Calculated properties

[rVV10] InGeCrF6 (space group P3, No. 143), in the InSnCrF6 lattice (remark: doubtful): ⟨dNN⟩ (Ge site, 3-fold coordination) = 2.028 Å